r2SCAN+rVV10 gives a vacuum-separated HfO<sub>2</sub> (001) slab containing 3 cation planes and constructed from the non-centrosymmetric orthorhombic structure (space group Pca2_1) (c-axis polarization, per 26 Å² cell: 1 extra OH⁻ on the positive side, 1 extra H⁺ on the negative side) (remark: not checked against measurements) a percentage change from bulk in the separation of cation layers 1 and 2 (labelled from the positively polarised face) of -3.4 % and a percentage change from bulk in the separation of cation layers 2 and 3 (labelled from the positively polarised face) of -2.1 %.

r2SCAN+rVV10 gives a freestanding ZrO<sub>2</sub> membrane with (-111) faces and 5 cation layers, derived from the monoclinic P21/c polymorph (after adsorption of 3 NH<sub>3</sub> per 44 Å² on each of the two surfaces) (remark: not checked against measurements) a Δd_1,2/d<sub>bulk</sub> (cation layers counted from the surface, average of both surfaces) of 0.3 % and a Δd_2,3/d<sub>bulk</sub> (cation layers counted from the surface, average of both surfaces) of 0.4 %.

r2SCAN+rVV10 gives a free-standing (100) film of 10 cation layers cut from rutile (P42/mnm) SnO2 (bare) (remark: this method missed its lab check) a Δd_1,2/d<sub>bulk</sub> (cation layers counted from the surface, average of both surfaces) of 1.3 %, a Δd_2,3/d<sub>bulk</sub> (cation layers counted from the surface, average of both surfaces) of 0.2 %, a Δd_3,4/d<sub>bulk</sub> (cation layers counted from the surface, average of both surfaces) of 0.2 %, a Δd_4,5/d<sub>bulk</sub> (cation layers counted from the surface, average of both surfaces) of 0.2 % and a Δd_5,6/d<sub>bulk</sub> (cation layers counted from the surface, average of both surfaces) of 0.2 %.

r2SCAN+rVV10 gives a substrate-free ultrathin film of anatase-type TiO<sub>2</sub> (parent space group I41/amd, (101) orientation, 4 cation layers) (2×1 supercell, 2 H<sub>2</sub>O adsorbed on each surface per 39 Å² cell) (remark: not checked against measurements) a Δd_1,2/d<sub>bulk</sub> (cation layers counted from the surface, average of both surfaces) of 0.5 % and a Δd_2,3/d<sub>bulk</sub> (cation layers counted from the surface, average of both surfaces) of -0.3 %.

r2SCAN+rVV10 predicts that a free-standing (100) nanosheet of β-Ga<sub>2</sub>O<sub>3</sub> (C2/m) containing 6 layers of cations (indexed on a 12.2 × 3.0 × 5.8 Å cell, 2×1 cell, with 1 × (O replaced by 2 Cl) on each face per 35 Å² cell) (remark: not checked against measurements) has a Δd_1,2/d<sub>bulk</sub> (cation layers counted from the surface, average of both surfaces) of 2.0 %, a Δd_2,3/d<sub>bulk</sub> (cation layers counted from the surface, average of both surfaces) of -0.1 % and a Δd_3,4/d<sub>bulk</sub> (cation layers counted from the surface, average of both surfaces) of -0.1 %.

r2SCAN+rVV10 gives a freestanding Hf<sub>0.5</sub>Zr<sub>0.5</sub>O<sub>2</sub> membrane with (011) faces and 8 cation layers, derived from the monoclinic P21/c polymorph (alternate-plane Hf/Zr ordering, 2×1 lateral supercell, bare surfaces) (remark: this method missed its lab check) a Δd_1,2/d<sub>bulk</sub> (cation layers counted from the surface, average of both surfaces) of -17.4 %, a Δd_2,3/d<sub>bulk</sub> (cation layers counted from the surface, average of both surfaces) of 6.1 %, a Δd_3,4/d<sub>bulk</sub> (cation layers counted from the surface, average of both surfaces) of -3.5 % and a Δd_4,5/d<sub>bulk</sub> (cation layers counted from the surface, average of both surfaces) of 1.7 %.

r2SCAN+rVV10 predicts that a free-standing (0001) film of 3 cation layers cut from wurtzite (P63mc) AlN (bare, faces named by its polarization as cut) (remark: this method missed its lab check; the film left that phase as it relaxed, and what it became depends on the search) has a percentage change from bulk in the separation of cation layers 1 and 2 (labelled from the positively polarised face) of -14.3 % and a percentage change from bulk in the separation of cation layers 2 and 3 (labelled from the positively polarised face) of -14.3 %.